PBE run on rock-salt CHf(001) surface (Fm-3m), 20.9 Å thin film finished: average nearest-neighbour interatomic distance = 2.288 Å, film thickness measured between the outermost atomic centers = 18.60 Å, minimum nearest-neighbour distance = 2.218 Å
HSE06@PBE run on indium gallium aluminum nitride In2GaAlN4 (P3m1) finished: computed width of the largest electronic gap close to E_F = 1.187 eV, computed energy gap between occupied and unoccupied states = 1.187 eV
rev-vdW-DF2 run on C2Ge3Si5(100) surface (I-4m2), 7.1 Å thin film finished: density of states within about 0.2 eV of the Fermi energy = 0.219 states/eV per atom
PBE0 run on Sc2InAlGaN5 (Cm) (remark: doubtful: it includes the strain energy of another functional's geometry) finished: energy of mixing ΔE_mix (reference states: Sc2InAl2N5 and Sc2InGa2N5, both in space group Cm) = -1.663 meV atom⁻¹
LDA run on zirconium titanium nitride ZrTiN2 (R-3m), neutral Vac_{N} center, 28-atom cell, μ_i = μ_i(pure element) (remark: doubtful: it includes the strain energy of another functional's geometry) finished: defect formation energy = 3.98 eV
PBEsol run on ThRu2 intermetallic (I41/amd), Pt_{Ru} center, (001)-oriented, in-plane biaxial strain of +1%, 1 of 16 sites doped finished: ΔE_sub = -1.32 eV
optB88-vdW run on WMoTe4 (Cm), sheet, 1 layer finished: EA = 3.02 eV
PBE run on MgZnO2 (P3m1), (11-20) surface, 8.2 Å film finished: surface energy per unit area = 1.10 J/m²
PBE run on Fe4Co (I4/m), (110) surface, 13.5 Å film finished: net magnetic moment μ = 2.47 μB per atom
PBE run on Ni3Ga2Sn2 intermetallic (C2/m), (001) surface plane, 14.7 Å thin film finished: vacuum work function = 4.24 eV
PBE+D3 run on Al2O3 (R-3) finished: computed width of the largest electronic gap close to E_F = 5.915 eV, computed energy gap between occupied and unoccupied states = 5.915 eV; vs experiment: Al2O3 (phase not stated): band gap 8.86 eV
r2SCAN run on gallium aluminum antimonide GaAlSb2 (P3m1), neutral Vac_{Ga} center, 36-atom host supercell finished: average outward displacement of the defect's nearest neighbors = -0.176 Å, max. displacement of host atoms = 0.302 Å
PBEsol run on BGa3P4 (P-43m) finished: Δn (n_e − n_o) = 0.000
PBEsol run on alpha-alane (AlH3), (11-20) surface plane, 11.0 Å thin film finished: film thickness measured between the outermost atomic centers = 10.88 Å, minimum nearest-neighbour distance = 1.603 Å
r2SCAN run on L12 AuCu3(111) surface, 4.3 Å thin film (remark: doubtful: the k-mesh, or the interpolation on it, may be too coarse) finished: density of states within about 0.2 eV of the Fermi energy = 0.299 states/eV per atom
LAK run on BiN2STa (P-6m2), Pb_{Bi} center, 16.7% Pb-doped finished: density of states within about 0.4 eV of the Fermi energy = 0.150 states/eV per atom